Simulation summary

Task: estimate the r²SCAN result for an In atom (bonded to 5 O; 3.57 Å from the defect) at an O vacancy (charge 0; the missing O was bonded to 1 In, 2 Ga and 1 Zn; nearest metals Ga at 1.5 Å, In at 1.9 Å, Zn at 2.0 Å, Ga at 2.4 Å and In at 3.2 Å) in a-InGaZnO (In:Ga:Zn = 2:1:3) (remark: not checked against measurements; a learned potential made the glass; with the core hole its sign may differ).
Answer: initial-state In 1s binding-energy shift (relative to its element's mean in the defect-free film) 0.12 eV and initial-state In 1s binding-energy shift (relative to the same atom without the defect) -0.04 eV

Task: estimate the r²SCAN result for an In atom (neighbours O at 2.18, 2.28, 2.34, 2.39, 2.40 and 2.46 Å; H at 1.90 Å; nearest metal Ga at 3.04 Å; 1.9 Å from the defect) at interstitial H (charge -1; as H on metal; nearest metals In at 1.9 Å, In at 2.0 Å, Zn at 3.1 Å, Zn at 3.2 Å and In at 3.3 Å) in a-InGaZnO (In:Ga:Zn = 2:1:2) (remark: not checked against measurements; a learned potential made the glass; the structure isn't a minimum in HSE06; usually not the lowest form at this charge; without the cell's charged background, about 0.2 eV higher per unit of positive charge; with the core hole its sign may differ).
Answer: initial-state In 1s binding-energy shift (relative to its element's mean in the defect-free film) 0.41 eV and initial-state In 1s binding-energy shift (relative to the same atom without the defect) 0.48 eV